Computed values

Compound; Functional; Remark; Push-out rate per path for descending the step at 25 °C [s⁻¹]; Push-out rate per path for descending the step at 100 °C [s⁻¹]; Push-out rate per path for descending the step at 250 °C [s⁻¹]; Push-out rate per path for descending the step at 400 °C [s⁻¹]
a single Ru adatom at a B step (with a triangular microfacet) of Pd(111); transition-state theory on RPBE with PBEsol's prefactor; "the same calculation in r2SCAN+rVV10 missed its lab check on barriers; the adatom is metastable, as it's lower once it enters or rearranges the surface; the slab's magnetism may be an artefact; the prefactor is assumed, and may be tenfold off; only a scale, as the barrier is under 3 kT"; 1.9e+12; 2e+12; 2.1e+12; 2.2e+12
single zirconium adatom at an A-type step, with its square microfacet, on Hf(0001); transition-state theory on PBEsol; "the same calculation in r2SCAN+rVV10 missed its lab check on barriers; the prefactor is assumed, and may be tenfold off"; 1000; 82000; 1.2e+07; 2e+08
single iron adatom at an A-type step, with its square microfacet, on Ru(0001); transition-state theory on RPBE with PBEsol's prefactor; "the same calculation in r2SCAN+rVV10 missed its lab check on barriers; the prefactor is assumed, and may be tenfold off"; 150; 17000; 4e+06; 8.1e+07
single gold adatom at an A-type step, with its square microfacet, on Pt(111); transition-state theory on r²SCAN+rVV10 with PBEsol's prefactor; "this method missed its lab check on barriers; the slab's magnetism may be an artefact; the prefactor is assumed, and may be tenfold off"; 16; 2500; 800000; 2e+07